{"formula": "H_i defect in amorphous In-Zn oxide, cation ratio In:Zn = 1:2", "case": "sample #1 (156 atoms), Fermi level at the CBM, relative to ½H2", "xc": "HSE", "remark": "a learned potential made the glass; the activation energy is too high, to judge by measurements", "combined formation (lowest) and long-range migration energy, E_f + Eb, in the +1 charge state [eV]": 0.10}
{"formula": "bare Ru(0001) surface", "case": "reaction Ru(C6H6)(chd) → C12H13Ru* + H* (by C-H scission; Ru(C6H6)(chd) = (benzene)(1,3-cyclohexadiene)ruthenium) at a full inhibitor layer of aniline (bound by aniline → C6H6N* + ½ H2; 1.9 per nm²), 1.57 nm² supercell, gas pressure 10 Pa", "xc": "transition-state theory on optB88-vdW//r2SCAN+rVV10", "remark": "not checked against measurements; a spectator ligand has slipped on or left its metal; an unconfirmed saddle; assumes that the H is carried off; the top may be a constrained point on the way into the layer; with estimated vibrations", "log10(r_net / s⁻¹) per site at 150 °C, competing reactions neglected": 1.6, "log10(r_net / s⁻¹) per site at 250 °C, competing reactions neglected": 1.0, "log10(r_net / s⁻¹) per site at 350 °C, competing reactions neglected": 0.7}
{"formula": "In-Zn-O in the amorphous phase (In:Zn at. ratio 1:1)", "case": "In atom (bonded to 5 O; 3.51 Å from the defect) at interstitial H (charge -1; as H on metal; nearest metals Zn at 1.7 Å, Zn at 1.8 Å, In at 2.2 Å, Zn at 3.3 Å and Zn at 3.3 Å)", "xc": "LAK on r2SCAN geometries", "remark": "such values missed their lab check, which had only other elements; a learned potential made the glass; usually not the lowest form at this charge; includes a lasting rearrangement of the glass", "¹¹⁵In C_Q [MHz]": 137}
{"formula": "aqueous cleavage of the Hf-O bond of Hf(OH)3-OSi(OH)3 (a cluster model of a silicate of Hf) by water", "case": "microsolvated by 3 additional waters, hydrolysis in pure water", "xc": "LC-ωPBE-D3(BJ)/SMD//B3LYP-D4", "remark": "this method missed its lab check; the metal has fewer neighbors than in many solids, so may react far more easily than its film; the metal may hold too few waters; ωB97M-V's barriers on metals are below measured ones; forms with a further bridge, which can be much lower, were left out", "activation free energy at 25 °C (largest rise from the reactants or any earlier minimum) [kJ/mol]": 49.5, "base-10 logarithm of the per-bond Eyring rate (s⁻¹) in neat water at 25 °C": 4.1}
{"formula": "BF3 adsorbed on bare TiN(100)", "case": "coverage 0.86 per nm², intact", "xc": "vdW-DF2", "remark": "the same calculation in r2SCAN+rVV10 missed its lab check", "adsorption energy (negative if bound) [eV]": -1.44}
{"formula": "Si dangling bond (backed by two Si and one O) with added H near the interface of SiO2 on Si(001) (model 3)", "case": "at a depth of 0.8 Å in the Si from interface 2", "xc": "HSE", "remark": "one site in one model; shallow levels aren't counted; a lower structure may be missing", "stable charge q for EV ≤ EF ≤ EC of Si [e]": 0.00}
{"formula": "hydroxylated monoclinic ZrO2(-111) facet bearing 4.5 bridging OH groups per square nanometer", "case": "reaction Ru(chd)(CO)3 → RuC9H8O3* (in which its C bonds to the surface's O; Ru(chd)(CO)3 = tricarbonyl(1,3-cyclohexadiene)ruthenium), 1.33 nm² periodic slab model", "xc": "HSE06-D3(BJ)//r2SCAN+rVV10", "remark": "r2SCAN+rVV10 missed its lab check on barriers", "surface reaction barrier starting from the adsorbed state [eV]": 1.00, "transition-state energy referenced to the reactants at infinite separation [eV]": 0.00}
{"formula": "amorphous Ga2O3", "case": "O atom (neighbours Ga at 1.85 Å (which has 4 O), Ga at 1.87 Å (5 O), Ga at 1.90 Å (5 O)), non-defective cell, melt-quench realization 4, spectrum broadened by 1 eV, photon energies calibrated using the experimental ZnO peak", "xc": "LAK with a full core hole on r2SCAN geometries", "remark": "such values missed their lab check; a learned potential made the glass", "E_onset (O K-edge, σ = 0.25 Mb) [eV]": 532.85, "centroid energy of the O K-edge absorption spectrum between 528 and 548 eV [eV]": 539.34, "location of the 1st of 3 maxima in the O K-edge absorption cross-section [eV]": 534.3, "energy position of oxygen K-edge XANES peak 2 of 3 [eV]": 539.0, "O K-edge XANES peak position (peak 3 of 3) [eV]": 541.6}
{"formula": "O_W in W(110) (site depth 4.4 Å)", "case": "O moves off-site on relaxation", "xc": "BEEF-vdW on rescaled rev-vdW-DF2 geometries", "remark": "the same calculation in rev-vdW-DF2 missed its lab check on pure metals", "reaction energy for substituting O for W, consuming H2O(g) and releasing H2(g) and W(s) [eV]": 3.47}
{"formula": "the reaction CH2CH2OH* → CH2CHOH* + H* on Ir(111)", "xc": "optB88-vdW//rev-vdW-DF2", "remark": "not checked against measurements", "reaction energy for separately adsorbed reactants and products [eV]": -0.15}
{"formula": "diamond cubic Si", "sg": "Fd-3m, No. 227", "case": "Y at an interstitial site (Y_i), charge +2, spin 1/2, about C3v symmetry, nucleus: Si with 4 Si at 2.34 to 2.36 Å, 4.58 Å from the atom with the most spin, mean of 3 alike", "xc": "HSE", "remark": "rough, as it's sensitive to the k-mesh; the isotropic part lacks core polarization", "²⁹Si principal hyperfine coupling constant (smallest in magnitude) [MHz]": -11.1, "middle principal silicon-29 HFC value by magnitude [MHz]": -11.1, "largest-magnitude principal value of the ²⁹Si hyperfine tensor [MHz]": -12.0}
{"formula": "CH4/porous h-BN (one molecule, free-standing monolayer, one six-atom ring removed, one H on each of the 6 pore-edge atoms)", "case": "at the top of the permeation barrier", "xc": "r2SCAN+rVV10", "centre-of-mass height above the mid-plane of the sheet [Å]": 0.42, "lateral dist. from CoM to defect center [Å]": 0.02, "QTAIM charge of the molecule [e]": 0.02, "shortest distance from the molecule's H to the sheet's H [Å]": 1.64, "shortest interatomic distance between the molecule's carbon and the sheet's hydrogen [Å]": 2.14, "shortest interatomic distance between the molecule's hydrogen and the sheet's boron [Å]": 2.28}
{"formula": "rutile TiO2 codoped with 2 Zn_Ti and 4 Ta_Ti per 12 f.u.", "case": "lowest arrangement found, stress-free, space group Cmm2, the ideal rutile cell's axes a ≤ b, single domain at 0 K and fixed strain", "xc": "r2SCAN+rVV10 with PBEsol's Born charges and ε∞", "remark": "this method missed its lab check; undoped rutile TiO2 comes out much too soft", "mean zero-frequency dielectric permittivity ε(0)": 70.0, "a-axis static dielectric constant": 79.4, "static dielectric constant along b": 79.4, "c-axis static dielectric constant": 51.4}
{"formula": "the reaction AlH(N(CH3)3)* → Al(N(CH3)3)* + H* on Al/Ir-terminated IrAl(110)", "xc": "rev-vdW-DF2", "Al–H distance in the transition state, breaking bond [Å]": 2.85, "magnitude of the imaginary vibrational wavenumber at the saddle point, slab kept rigid [cm-1]": 385, "q_ads(TS), net Bader charge [e]": 1.57, "ΔE_ZPE‡ for the forward reaction [eV]": -0.05}
{"formula": "diamond-cubic Ge", "sg": "Fd-3m, No. 227", "case": "substitutional Ta (Ta_Ge), charge state -1, 2 unpaired electrons, free-carrier scattering neglected, defect concentration 1 × 10²⁰ cm⁻³", "xc": "r2SCAN + T-matrix and Boltzmann transport", "remark": "this method missed its lab check on dopants that give free carriers; leaves out scattering by the defect's spin or reorientation", "phonon thermal conductivity at 300 K with mean free paths limited to 20 nm by boundary scattering [W m⁻¹ K⁻¹]": 6.48, "phonon thermal conductivity at 300 K with mean free paths limited to 100 nm by boundary scattering [W m⁻¹ K⁻¹]": 11.9, "phonon thermal conductivity at 300 K with mean free paths limited to 1000 nm by boundary scattering [W m⁻¹ K⁻¹]": 19.3}
{"formula": "dissociation of adsorbed SiCl2F2 into SiCl2F* and F* on Si-terminated CoSi2(111)", "xc": "rev-vdW-DF2", "remark": "this method missed its lab check", "forward activation barrier from the adsorbed reactant [eV]": 1.10, "transition-state energy relative to the gas-phase reactant [eV]": 0.78}
{"formula": "gaseous WCl2Br2⁻", "case": "quartet, anion of: dibromodichlorotungsten", "xc": "ωB97X-D3(BJ)", "net Hirshfeld charge on the W atom [e]": 0.22, "Hirshfeld atomic charge of each Cl [e]": -0.30, "Hirshfeld atomic charge of each Br [e]": -0.31, "spin population (Hirshfeld) of the tungsten atom": 2.44, "Hirshfeld spin on each Cl": 0.14, "Hirshfeld spin on each Br": 0.14}
{"formula": "one germanium atom incorporated on the titanium sublattice of Al3Ti at 1.3 Å below the aluminum-terminated (110) face", "case": "Ge moves off-site on relaxation", "xc": "r2SCAN+rVV10 on rescaled rev-vdW-DF2 geometries", "remark": "the same calculation in rev-vdW-DF2 missed its lab check on pure metals", "substitutional energy of Ge at the Ti site (μ_Ge and μ_Ti from the pure solids) [eV]": 2.32, "energy of segregation from the corresponding site 4.0 Å deep to this site (negative if favorable) [eV]": 0.00}
{"formula": "NCO⁺ + TeH + 2e⁻ fragmentation channel of gas-phase TeH(NCO) under electron impact", "xc": "B2GP-PLYP-D3(BJ)//ωB97X-D3(BJ)", "remark": "not checked against measurements", "thermodynamic threshold (T = 0 K) [eV]": 14.21}
{"formula": "Ti2InN", "sg": "P63/mmc", "case": "r2SCAN structure", "xc": "PBEsol + Boltzmann transport with a constant mean free path", "remark": "the same calculation in r2SCAN missed its lab check", "low-field Hall coefficient R0 for H ∥ a at T = 295 K [×10⁻¹⁰ m³/C]": -3.73, "weak-field ordinary Hall constant at 295 K for a c-axis field (positive if hole-like) [×10⁻¹⁰ m³/C]": -3.71, "orientation-averaged normal Hall coefficient at 295 K (low field, negative for n-type conduction) [×10⁻¹⁰ m³/C]": -3.72}
{"formula": "bare wurtzite ZnO(10-10)", "case": "top Zn atom (originally bonded to 3 O) carrying 2 Cl and 1 PMe3 (the surface has 2 H on its O atoms), 1.34 nm² cell", "xc": "r2SCAN+rVV10", "remark": "a state may be metastable", "Zn Bader charge [e]": 1.08, "sum of the Bader charges of the ligands [e]": -0.99, "displacement of the Zn atom toward the vacuum [Å]": 2.08, "shortest surface bond of the Zn atom [Å]": 1.91, "Nb(Zn–surface), remaining": 1}
{"formula": "gaseous Al(CH2Ph)Cl", "case": "name: (benzyl)chloroaluminium", "xc": "ωB97M-V//ωB97X-D3(BJ)", "remark": "not checked against measurements", "adiabatic ionization energy (rearranged cation) [eV]": 6.29}
{"formula": "adsorbed SiCl3F on the Mo–Si-terminated t-MoSi2(110) surface (t = tetragonal)", "xc": "r2SCAN+rVV10//rev-vdW-DF2", "remark": "the same calculation in rev-vdW-DF2 missed its lab check on binding energies", "harmonic Gibbs free energy of adsorption at 10 Pa and 200 °C [eV]": -0.39, "harmonic Gibbs free energy of adsorption at 10 Pa and 300 °C [eV]": -0.14, "harmonic Gibbs free energy of adsorption at 10 Pa and 400 °C [eV]": 0.11}
{"formula": "H-covered Si(001)-2×1, with one C atom just under the site", "case": "reaction H* + H* → H2(g) (recombinative desorption) at the two atoms of one dimer (Si-H and Si-H), 2.36 nm² simulation cell", "xc": "r2SCAN+rVV10", "remark": "not checked against measurements", "ΔE_rxn (separated products) [eV]": 2.26, "pre-desorption reaction energy (to adsorbed products) [eV]": 2.20, "desorption energy of the gaseous product [eV]": 0.06}
{"formula": "an O vacancy with added N near the interface of amorphous SiO2 on amorphous InGaZnO4 (model 2)", "case": "1.3 Å into the amorphous InGaZnO4 from interface 2", "xc": "HSE", "remark": "one site in one model; shallow levels aren't counted; the passivant doesn't stay bonded at the defect; includes a wider rearrangement of the stack", "stable charge state at the VBM of amorphous InGaZnO4 [e]": 4, "q at EF = E_CBM of amorphous InGaZnO4 [e]": -1}
{"formula": "IrGa2", "sg": "Cmcm", "case": "r2SCAN structure, axes a < c < b", "xc": "HSE06 + Boltzmann transport with a constant relaxation time", "remark": "the same calculation in r2SCAN missed its lab check on Hall coefficients for a constant mean free path; the mean Hall coefficient's sign depends on the scattering that is assumed; so anisotropic that a polycrystal's value can lie far from the mean", "low-field Hall coefficient R0 for H ∥ a at T = 295 K [×10⁻¹⁰ m³/C]": -7.49, "ordinary low-field Hall coefficient RH for B ∥ b at 295 K (negative for electrons) [×10⁻¹⁰ m³/C]": 3.16, "weak-field ordinary Hall constant at 295 K for a c-axis field (positive if hole-like) [×10⁻¹⁰ m³/C]": 2.65, "orientation-averaged normal Hall coefficient at 295 K (low field, negative for n-type conduction) [×10⁻¹⁰ m³/C]": -0.560}
{"formula": "AlN (wurtzite), B content 8.33% and Y content 8.33% of cation sites", "case": "σ = 0, single SQS configuration, Al40B4Y4N48", "xc": "r2SCAN+rVV10", "effective number of nearest neighbors of N": 3.4, "mean bond length of nitrogen atoms [Å]": 1.843}
{"formula": "Si on Te's site in free-standing monolayer 2H-MoTe2", "xc": "HSE", "remark": "such values missed their lab check", "trap level Et − Ev (0/−) [eV]": 1.35, "trap depth Ec − Et (0/−) [eV]": 0.22, "position of the 0/-1 defect transition level relative to E_vac [eV]": -3.87}
{"formula": "monoclinic HfO2", "case": "C at an interstitial site (C_i), μ_tot(q = -3) = 1 μB, μ_tot(q = -4) = 0 μB, q = -4 in a metastable atomic configuration", "xc": "r²SCAN", "remark": "one charge is never the lowest (negative U); the same atoms are lower as another defect; the host also self-traps holes; such values missed their lab check", "emission linewidth at 0 K for hole capture by the -4 charge state [eV]": 0.44}
{"formula": "AlSb", "sg": "F-43m, No. 216", "case": "B at an interstitial site (B_i)", "xc": "r2SCAN+rVV10", "remark": "the guest may have taken a host atom's site", "nearest-neighbour B–Sb distance, charge state +1 [Å]": 2.38}
{"formula": "the gas-phase ion-pair formation e⁻ + Fe(CO)3(NCMe) → Fe(CO)2(NCMe)⁻ + CO⁺ + e⁻", "case": "NCMe: acetonitrile", "xc": "B2GP-PLYP-D3(BJ)//ωB97X-D3(BJ)", "remark": "not checked against measurements; spin-contaminated", "thermodynamic threshold (T = 0 K) [eV]": 15.31}
{"formula": "an isolated pair of neutral Cd and Os atoms", "case": "lowest electronic state found, relative to the separate atoms", "xc": "scalar-relativistic r2SCAN", "remark": "not checked against measurements; lacks spin-orbit coupling, which matters here", "interaction energy at a separation of 1.1 Å [eV]": 174.5, "interaction energy at a separation of 1.2 Å [eV]": 113.6, "interaction energy at a separation of 1.3 Å [eV]": 74.40, "interaction energy at a separation of 1.4 Å [eV]": 49.11, "interaction energy at a separation of 1.5 Å [eV]": 32.64, "interaction energy at a separation of 1.6 Å [eV]": 21.42}